Relaxed structures from a DFT study of Mn on Si's site at the 90° Shockley partial in Si (Fd-3m)

They can include metastable forms and reference structures, such as a clean host or a free molecule. Learned potentials proposed many of the starting structures, and made any amorphous part.

The defect in the dipole's cell (MnSi575, charge +1, net moment 3.6 μB), relaxed in r2SCAN:
576
Lattice="18.8602 -18.9094 0.0129 21.0645 18.9094 -0.0214 0 0 15.3992" pbc="T T T"
Si 19.636 -16.149 0.011
Si 21.827 -15.348 0.016
Si 15.061 -13.004 0.01
Si 21.735 -12.989 0.012
Si 17.284 -12.207 0.013
Si 23.921 -12.16 0.013
Si 10.546 -9.872 0.014
Si 17.257 -9.841 0.012
Si 23.898 -9.816 0.011
Si 19.483 -9.055 0.012
Si 19.517 -6.693 0.015
Si 26.131 -6.694 0.009
Si 8.261 -5.885 0.008
Si 15.068 -5.899 0.007
Si 21.744 -5.902 0.014
Si 28.344 -5.929 0.031
Si 28.396 -3.585 0.05
Si 15.168 -3.532 0.008
Si 21.852 -3.543 0.019
Si 3.682 -2.758 0.014
Si 17.443 -2.759 0.01
Si 24.085 -2.753 0.014
Si 17.742 -0.408 0.018
Si 24.374 -0.402 0.002
Si 1.08 0.396 0.016
Si 19.982 0.395 0.004
Si 20.26 2.746 0.013
Si 26.99 2.719 0.006
Si 33.996 2.692 0.001
Si 7.338 2.791 0.001
Si 13.743 2.893 0.019
Si 29.311 3.417 0.046
Si 22.509 3.542 0.015
Si 36.209 3.54 -0.005
Si 15.953 3.603 0.01
Si 29.354 5.818 0.021
Si 16.016 5.939 0.009
Si 22.619 5.902 0.009
Si 31.601 6.634 -0.004
Si 18.227 6.708 0.005
Si 24.862 6.677 0.013
Si 24.894 9.045 0.004
Si 18.25 9.055 0.001
Si 13.844 9.838 0.011
Si 20.458 9.848 -0.003
Si 27.13 9.824 0.011
Si 13.819 12.177 0.032
Si 20.424 12.205 -0.011
Si 27.106 12.201 -0.002
Si 22.634 12.994 -0.01
Si 22.536 15.354 -0.016
Si 30.604 -2.84 0.144
Si 3.346 -0.398 0.073
Si 7.629 0.428 0.07
Si 13.349 0.611 0.266
Si 31.132 -0.611 0.74
Si 11.134 0.616 1.257
Si 33.348 -0.608 1.672
Si 11.72 -3.426 1.807
Si 10.577 2.867 1.761
Si 16.315 -16.148 1.929
Si 18.519 -15.348 1.936
Si 18.417 -12.989 1.934
Si 25.021 -12.959 1.923
Si 13.891 -12.259 1.934
Si 20.625 -12.199 1.935
Si 13.889 -9.866 1.928
Si 20.594 -9.842 1.934
Si 27.186 -9.819 1.91
Si 16.129 -9.065 1.939
Si 29.405 -9.097 1.927
Si 9.43 -9.044 1.941
Si 22.802 -9.043 1.937
Si 29.403 -6.779 1.936
Si 16.164 -6.688 1.943
Si 22.832 -6.691 1.938
Si 9.436 -6.639 1.929
Si 18.411 -5.91 1.941
Si 25.047 -5.909 1.933
Si 11.687 -5.826 1.869
Si 25.136 -3.557 1.941
Si 4.835 -3.536 1.943
Si 18.516 -3.545 1.948
Si 33.755 -2.9 1.919
Si 20.766 -2.753 1.941
Si 14.058 -2.703 1.912
Si 21.018 -0.398 1.944
Si 27.577 -0.427 1.946
Si 23.272 0.399 1.917
Si 37.694 0.399 1.881
Si 23.606 2.747 1.94
Si 4.073 2.761 1.93
Si 16.967 2.753 1.94
Si 32.723 3.378 1.923
Si 19.193 3.543 1.94
Si 25.894 3.51 1.949
Si 6.226 3.607 1.904
Si 12.711 3.73 1.923
Si 32.715 5.795 1.917
Si 19.298 5.899 1.932
Si 25.98 5.881 1.939
Si 12.733 6.038 1.93
Si 14.949 6.74 1.93
Si 21.522 6.695 1.932
Si 8.341 6.767 1.864
Si 28.266 9.028 1.936
Si 14.952 9.07 1.932
Si 21.558 9.056 1.926
Si 17.155 9.845 1.924
Si 23.782 9.845 1.926
Si 17.119 12.189 1.916
Si 23.758 12.211 1.919
Si 19.312 12.988 1.913
Si 25.982 13.006 1.923
Si 19.21 15.341 1.899
Si 21.398 16.143 1.904
Si 21.071 18.502 1.905
Si 31.597 -6.016 2.008
Si 27.35 -2.786 1.968
Si 7.06 -2.707 1.954
Si 14.53 -0.374 2.013
Si 4.477 0.413 1.994
Si 16.749 0.398 1.968
Si 30.37 2.644 2.03
Si 28.246 6.628 1.96
Si 31.582 -3.694 2.064
Si 6.79 -0.341 2.104
Si 29.773 0.346 2.347
Si 11.235 -0.342 3.465
Si 34.29 0.343 3.656
Si 9.467 3.682 3.696
Si 26.088 -9.071 3.842
Si 12.775 -9.033 3.845
Si 12.792 -6.633 3.825
Si 10.661 -2.65 3.755
Si 36.586 -0.416 3.769
Si 1.095 0.403 3.83
Si 26.504 0.372 3.839
Si 33.988 2.704 3.817
Si 13.684 2.783 3.831
Si 36.21 3.533 3.826
Si 9.448 6.007 3.766
Si 18.24 9.035 3.846
Si 20.448 9.836 3.849
Si 20.416 12.194 3.839
Si 27.148 12.251 3.845
Si 22.624 12.984 3.841
Si 22.52 15.343 3.831
Si 18.116 16.144 3.825
Si 19.641 -16.146 3.861
Si 21.83 -15.344 3.866
Si 15.062 -13.01 3.853
Si 21.729 -12.992 3.861
Si 17.285 -12.214 3.858
Si 23.923 -12.195 3.858
Si 10.547 -9.872 3.861
Si 23.887 -9.851 3.858
Si 17.26 -9.848 3.858
Si 19.485 -9.061 3.859
Si 19.519 -6.7 3.861
Si 26.091 -6.742 3.855
Si 28.307 -6.041 3.855
Si 15.053 -5.872 3.866
Si 21.743 -5.905 3.862
Si 8.324 -5.805 3.862
Si 28.327 -3.734 3.868
Si 34.827 -3.618 3.864
Si 15.127 -3.495 3.874
Si 21.847 -3.549 3.863
Si 8.312 -3.389 3.853
Si 3.658 -2.767 3.857
Si 24.072 -2.758 3.862
Si 17.419 -2.745 3.875
Si 3.329 -0.407 3.861
Si 17.713 -0.394 3.937
Si 24.286 -0.403 3.857
Si 13.432 0.425 3.906
Si 19.978 0.397 3.899
Si 20.266 2.749 3.868
Si 26.98 2.702 3.896
Si 7.292 2.892 3.856
Si 22.515 3.545 3.864
Si 15.902 3.551 3.859
Si 29.353 5.825 3.915
Si 15.993 5.904 3.855
Si 22.626 5.909 3.858
Si 31.606 6.633 3.851
Si 18.209 6.684 3.854
Si 24.871 6.692 3.858
Si 11.642 6.77 3.853
Si 11.639 9.089 3.858
Si 24.909 9.066 3.851
Si 13.86 9.808 3.869
Si 27.151 9.858 3.854
Si 13.849 12.128 3.891
Si 16.027 12.95 3.852
Si 30.465 -2.875 3.995
Si 29.317 3.429 3.977
Si 7.7 0.602 4.122
Si 29.895 -0.63 4.524
Si 9.904 0.606 5.125
Si 27.7 -0.616 5.572
Si 10.443 2.85 5.63
Si 11.71 -3.436 5.741
Si 33.445 -0.431 5.671
Si 37.709 0.398 5.691
Si 8.354 6.747 5.716
Si 21.108 18.51 5.734
Si 16.298 -16.154 5.777
Si 18.507 -15.357 5.786
Si 18.409 -12.997 5.787
Si 25.019 -12.945 5.797
Si 13.94 -12.206 5.779
Si 20.619 -12.208 5.788
Si 20.585 -9.851 5.788
Si 13.914 -9.831 5.769
Si 27.192 -9.829 5.762
Si 22.793 -9.06 5.783
Si 29.4 -9.068 5.793
Si 9.43 -9.048 5.788
Si 16.149 -9.048 5.782
Si 16.18 -6.681 5.781
Si 22.816 -6.712 5.788
Si 29.4 -6.746 5.799
Si 9.434 -6.647 5.784
Si 31.609 -6.016 5.819
Si 18.424 -5.906 5.786
Si 25.026 -5.944 5.781
Si 11.681 -5.833 5.764
Si 4.818 -3.551 5.776
Si 25.089 -3.608 5.789
Si 18.533 -3.546 5.788
Si 27.298 -2.9 5.775
Si 20.782 -2.751 5.791
Si 33.712 -2.797 5.76
Si 7.029 -2.709 5.769
Si 14.018 -2.697 5.823
Si 21.064 -0.4 5.81
Si 4.311 0.406 5.817
Si 23.302 0.404 5.803
Si 16.952 2.75 5.792
Si 4.074 2.772 5.78
Si 23.6 2.754 5.795
Si 19.186 3.537 5.789
Si 25.873 3.529 5.8
Si 32.861 3.509 5.776
Si 6.233 3.628 5.8
Si 12.656 3.583 5.758
Si 12.701 5.929 5.766
Si 19.295 5.897 5.783
Si 25.972 5.895 5.79
Si 32.784 5.882 5.769
Si 14.917 6.687 5.782
Si 21.522 6.688 5.783
Si 28.228 6.664 5.811
Si 14.942 9.024 5.788
Si 28.259 9.05 5.787
Si 21.556 9.05 5.775
Si 17.149 9.81 5.772
Si 23.781 9.836 5.777
Si 17.129 12.152 5.762
Si 23.751 12.202 5.767
Si 19.313 12.985 5.763
Si 25.974 12.993 5.768
Si 19.224 15.344 5.751
Si 21.412 16.146 5.758
Si 31.59 -3.696 5.85
Si 6.522 -0.375 5.881
Si 16.588 0.406 5.861
Si 30.638 2.681 5.873
Si 14.265 -0.335 5.955
Si 31.266 0.375 6.093
Si 9.811 -0.374 7.311
Si 10.409 -2.682 7.597
Si 36.734 -0.411 7.644
Si 26.787 0.333 7.589
Si 34.529 0.371 7.573
Si 9.463 3.676 7.589
Si 9.439 5.999 7.644
Si 19.635 -16.149 7.714
Si 21.826 -15.349 7.717
Si 15.07 -12.996 7.71
Si 21.734 -12.99 7.713
Si 17.291 -12.202 7.714
Si 23.92 -12.161 7.713
Si 10.549 -9.865 7.714
Si 17.261 -9.836 7.712
Si 23.897 -9.818 7.711
Si 12.785 -9.053 7.696
Si 19.487 -9.051 7.713
Si 26.106 -9.037 7.688
Si 12.815 -6.668 7.675
Si 19.521 -6.689 7.716
Si 26.129 -6.697 7.704
Si 8.261 -5.885 7.708
Si 15.071 -5.897 7.708
Si 21.749 -5.9 7.715
Si 28.343 -5.935 7.721
Si 28.392 -3.593 7.726
Si 34.823 -3.637 7.656
Si 8.185 -3.511 7.697
Si 15.17 -3.53 7.71
Si 21.857 -3.539 7.72
Si 3.682 -2.757 7.717
Si 17.445 -2.756 7.714
Si 24.092 -2.75 7.713
Si 17.748 -0.406 7.728
Si 24.464 -0.408 7.667
Si 1.077 0.396 7.727
Si 19.992 0.395 7.721
Si 20.263 2.747 7.717
Si 27.031 2.694 7.682
Si 34.018 2.704 7.701
Si 7.336 2.791 7.701
Si 13.742 2.894 7.72
Si 29.342 3.424 7.74
Si 22.513 3.54 7.721
Si 36.226 3.548 7.695
Si 15.951 3.604 7.713
Si 29.366 5.824 7.719
Si 16.015 5.94 7.712
Si 22.62 5.901 7.712
Si 31.61 6.643 7.694
Si 11.643 6.744 7.686
Si 18.225 6.709 7.707
Si 24.864 6.676 7.717
Si 24.894 9.045 7.706
Si 11.641 9.068 7.694
Si 18.249 9.055 7.704
Si 13.855 9.81 7.711
Si 20.457 9.849 7.699
Si 27.129 9.828 7.714
Si 13.84 12.137 7.726
Si 20.424 12.206 7.692
Si 27.104 12.204 7.699
Si 16.03 12.936 7.674
Si 22.633 12.996 7.693
Si 22.537 15.356 7.688
Si 18.117 16.134 7.67
Si 30.612 -2.88 7.799
Si 3.344 -0.398 7.779
Si 7.626 0.427 7.77
Si 13.346 0.611 7.968
Si 31.184 -0.638 8.225
Si 11.132 0.616 8.958
Si 33.346 -0.616 9.318
Si 11.72 -3.426 9.507
Si 10.575 2.867 9.462
Si 16.315 -16.148 9.637
Si 18.519 -15.347 9.64
Si 18.418 -12.988 9.637
Si 25.022 -12.956 9.624
Si 13.895 -12.256 9.633
Si 20.627 -12.197 9.637
Si 13.892 -9.864 9.628
Si 20.597 -9.839 9.635
Si 27.186 -9.814 9.61
Si 16.132 -9.063 9.639
Si 29.402 -9.084 9.631
Si 9.432 -9.044 9.641
Si 22.806 -9.039 9.637
Si 29.399 -6.76 9.64
Si 16.168 -6.686 9.644
Si 22.84 -6.687 9.638
Si 9.436 -6.639 9.629
Si 18.416 -5.907 9.642
Si 25.056 -5.902 9.63
Si 11.687 -5.826 9.569
Si 25.152 -3.55 9.637
Si 4.835 -3.535 9.646
Si 18.525 -3.541 9.649
Si 33.77 -2.901 9.595
Si 20.779 -2.75 9.644
Si 14.057 -2.702 9.612
Si 21.075 -0.4 9.642
Si 27.684 -0.433 9.621
Si 23.362 0.385 9.61
Si 37.691 0.399 9.611
Si 23.63 2.738 9.635
Si 4.073 2.762 9.632
Si 16.966 2.754 9.642
Si 32.735 3.385 9.617
Si 19.193 3.544 9.641
Si 25.922 3.484 9.633
Si 6.226 3.609 9.605
Si 12.71 3.73 9.624
Si 32.721 5.8 9.614
Si 19.298 5.901 9.633
Si 25.992 5.863 9.631
Si 12.732 6.038 9.633
Si 14.948 6.74 9.637
Si 21.522 6.696 9.633
Si 8.341 6.771 9.565
Si 28.268 9.026 9.635
Si 14.953 9.068 9.643
Si 21.557 9.057 9.627
Si 17.154 9.846 9.626
Si 23.782 9.845 9.627
Si 17.118 12.19 9.619
Si 23.757 12.211 9.621
Si 19.311 12.989 9.616
Si 25.981 13.007 9.625
Si 19.21 15.341 9.604
Si 21.397 16.144 9.61
Si 21.069 18.503 9.622
Si 31.609 -6.046 9.684
Si 31.612 -3.733 9.708
Si 27.37 -2.778 9.652
Si 7.059 -2.707 9.655
Si 14.528 -0.374 9.714
Si 4.477 0.414 9.698
Si 16.746 0.4 9.67
Si 30.404 2.618 9.713
Si 28.253 6.625 9.657
Si 6.789 -0.34 9.806
Si 29.926 0.276 9.893
Si 11.233 -0.343 11.164
Si 34.198 0.319 11.369
Si 9.467 3.685 11.397
Si 12.775 -9.035 11.545
Si 26.101 -9.046 11.542
Si 12.792 -6.635 11.525
Si 10.66 -2.65 11.455
Si 36.531 -0.42 11.478
Si 1.097 0.405 11.541
Si 33.968 2.69 11.52
Si 13.684 2.782 11.53
Si 36.196 3.523 11.53
Si 9.448 6.01 11.466
Si 31.607 6.63 11.548
Si 24.877 6.682 11.549
Si 18.238 9.038 11.548
Si 24.912 9.059 11.546
Si 20.414 12.195 11.542
Si 27.149 12.249 11.544
Si 22.623 12.985 11.542
Si 22.518 15.343 11.535
Si 18.105 16.147 11.526
Si 19.643 -16.144 11.565
Si 21.832 -15.339 11.568
Si 15.055 -13.018 11.555
Si 21.734 -12.985 11.562
Si 17.28 -12.217 11.559
Si 23.929 -12.184 11.558
Si 10.548 -9.875 11.561
Si 17.259 -9.851 11.559
Si 23.898 -9.835 11.558
Si 19.486 -9.061 11.56
Si 19.525 -6.698 11.561
Si 26.114 -6.709 11.556
Si 28.328 -5.973 11.562
Si 15.054 -5.872 11.565
Si 21.751 -5.902 11.562
Si 8.324 -5.806 11.562
Si 28.387 -3.641 11.57
Si 34.814 -3.612 11.562
Si 15.128 -3.495 11.573
Si 21.864 -3.545 11.564
Si 8.312 -3.39 11.553
Si 3.656 -2.767 11.56
Si 24.097 -2.757 11.565
Si 30.559 -2.814 11.579
Si 17.422 -2.745 11.573
Si 3.33 -0.406 11.566
Si 17.724 -0.394 11.629
Si 24.38 -0.409 11.566
Si 26.644 0.347 11.577
Si 13.429 0.425 11.605
Si 19.995 0.395 11.583
Si 20.274 2.748 11.562
Si 27.004 2.695 11.593
Si 7.293 2.894 11.556
Si 22.524 3.539 11.554
Si 15.9 3.553 11.561
Si 29.361 5.811 11.606
Si 15.992 5.905 11.56
Si 22.63 5.904 11.553
Si 18.208 6.687 11.555
Si 11.641 6.776 11.553
Si 11.636 9.097 11.559
Si 13.855 9.822 11.575
Si 20.447 9.837 11.55
Si 27.152 9.856 11.553
Si 13.838 12.148 11.6
Si 16.02 12.956 11.551
Si 29.33 3.408 11.657
Si 7.703 0.603 11.821
Mn 29.718 -0.595 12.167
Si 9.906 0.607 12.824
Si 10.444 2.851 13.329
Si 11.71 -3.437 13.439
Si 33.284 -0.459 13.382
Si 37.679 0.391 13.389
Si 8.356 6.754 13.415
Si 21.09 18.509 13.434
Si 16.29 -16.158 13.478
Si 18.501 -15.358 13.486
Si 18.407 -12.998 13.487
Si 25.021 -12.94 13.496
Si 13.924 -12.223 13.48
Si 20.618 -12.207 13.487
Si 13.906 -9.843 13.468
Si 20.588 -9.848 13.487
Si 27.194 -9.821 13.462
Si 9.429 -9.052 13.487
Si 16.143 -9.056 13.481
Si 22.797 -9.053 13.483
Si 29.399 -9.054 13.491
Si 16.178 -6.686 13.479
Si 22.826 -6.703 13.489
Si 29.394 -6.728 13.501
Si 9.434 -6.65 13.484
Si 31.587 -5.962 13.518
Si 18.423 -5.909 13.484
Si 25.039 -5.927 13.485
Si 11.681 -5.835 13.463
Si 4.819 -3.552 13.476
Si 25.123 -3.588 13.495
Si 31.557 -3.62 13.542
Si 18.534 -3.549 13.485
Si 20.785 -2.752 13.487
Si 27.335 -2.837 13.502
Si 33.704 -2.796 13.467
Si 7.029 -2.709 13.468
Si 14.018 -2.697 13.521
Si 27.702 -0.532 13.514
Si 21.072 -0.402 13.495
Si 4.318 0.408 13.516
Si 23.313 0.402 13.482
Si 16.954 2.748 13.488
Si 4.077 2.774 13.48
Si 23.602 2.753 13.489
Si 19.189 3.536 13.482
Si 25.874 3.527 13.49
Si 32.825 3.473 13.477
Si 6.236 3.632 13.499
Si 12.657 3.584 13.456
Si 12.701 5.93 13.463
Si 19.296 5.897 13.479
Si 25.973 5.892 13.484
Si 32.764 5.856 13.471
Si 14.914 6.696 13.484
Si 21.524 6.687 13.477
Si 28.231 6.654 13.504
Si 14.936 9.037 13.494
Si 21.557 9.049 13.473
Si 28.26 9.042 13.484
Si 17.145 9.816 13.473
Si 23.783 9.833 13.472
Si 17.12 12.159 13.463
Si 23.753 12.199 13.464
Si 19.306 12.987 13.463
Si 25.975 12.991 13.466
Si 19.212 15.345 13.453
Si 21.402 16.146 13.458
Si 6.526 -0.374 13.58
Si 16.588 0.405 13.551
Si 30.589 2.63 13.577
Si 14.265 -0.336 13.65
Si 31.055 0.291 13.952
Si 9.813 -0.374 15.01
Si 10.41 -2.682 15.296
Si 36.681 -0.414 15.332
Si 34.45 0.352 15.255
Si 9.464 3.677 15.288
Si 9.44 6.001 15.342
Si 12.781 -9.058 15.395
Si 26.106 -9.035 15.388
Si 12.813 -6.671 15.374
Si 34.804 -3.634 15.37
Si 8.186 -3.511 15.396
Si 26.642 0.377 15.38
Si 11.645 6.745 15.382
Si 11.641 9.069 15.387
Si 16.02 12.942 15.377
Si 18.1 16.136 15.373
